Simulation summary

Silver at an interstitial site (Ag$_{\mathrm{i}}$) in 4H-SiC (4H polytype, charge 0, spin 1/2, about Cs symmetry, nucleus: C with 4 Si at 1.88 to 1.90 Å, 2.88 Å from the atom with the most spin, mean of 2 alike) was studied in r²SCAN on HSE06 geometries (remark: this charge is never the stable one), where its integrated spin magnetization in the atom's Voronoi volume equals 0.036 electrons.
Within DD-PBE0 on HSE06 geometries, Be on Si's site in diamond cubic Si (space group Fd-3m) (charge -1, spin 1/2, about Cs symmetry, nucleus: Si with 1 Be at 2.33 Å and 3 Si at 2.35 to 2.36 Å, with the most spin) (remark: probably depends on the cell's size) is found to have an integrated spin magnetization in the atom's Voronoi volume of 0.142 electrons.
Within DD-PBE0 on HSE06 geometries, a hydrogen–cadmium defect pair (H$_{\mathrm{i}}$–Cd$_{\mathrm{Ga}}$) in cubic GaP (charge -1, spin 1/2, about C3v symmetry, nucleus: Ga with 4 P at 2.34 to 2.36 Å, 4.89 Å from the atom with the most spin, mean of 3 alike) (remark: this charge is never the stable one) is found to have an integrated spin magnetization in the atom's Voronoi volume of 0.005 electrons.
A lithium–lanthanum defect pair (Li$_{\mathrm{i}}$–La$_{\mathrm{Hf}}$) in monoclinic HfO$_2$ (space group P2$_1$/c) (charge +1, spin 1/2, about C1 symmetry, nucleus: La with 7 O at 2.23 to 2.47 Å, part of the defect, 4.44 Å from the atom with the most spin) was studied in PBEsol on HSE06 geometries, where its integrated spin magnetization in the atom's Voronoi volume equals 0.015 electrons.
A vacancy–hafnium defect pair (VO–HfLa) in hexagonal La$_2$O$_3$ (charge -2, spin 3/2, on the O site with 4 La at a mean 2.39 Å, about C3v symmetry, nucleus: La with 6 O at 2.39 to 2.97 Å, with the most spin, mean of 3 alike) was studied in DD-PBE0 on HSE06 geometries (remark: the ground state is unsure), where its integrated spin magnetization in the atom's Voronoi volume equals 0.467 electrons.
Within HSE, a vanadium substitutional on zirconium in m-ZrO$_2$ (charge -2, spin 3/2, about C1 symmetry, nucleus: Zr with 7 O at 2.03 to 2.28 Å, 3.14 Å from the atom with the most spin) is found to have an integrated spin magnetization in the atom's Voronoi volume of 0.005 electrons, a l = 0 projected spin population in the atom's PAW sphere of 0.001 electrons and a d-orbital spin population in the atom's PAW sphere of 0.003 electrons.
Within r²SCAN on HSE06 geometries, substitutional yttrium (YC) in diamond (C) (charge 0, spin 1/2, about Cs symmetry, nucleus: Y with 12 C at 1.94 to 2.65 Å, part of the defect, 1.94 Å from the atom with the most spin) is found to have an integrated spin magnetization in the atom's Voronoi volume of 0.118 electrons.
Pt on Al's site in wurtzite AlN (space group P63mc) (charge -1, spin 1, about Cs symmetry, nucleus: Pt with 4 N at 2.11 to 2.17 Å, part of the defect and with the most spin) was studied in DD-PBE0 on HSE06 geometries, where its integrated spin magnetization in the atom's Voronoi volume equals 1.147 electrons.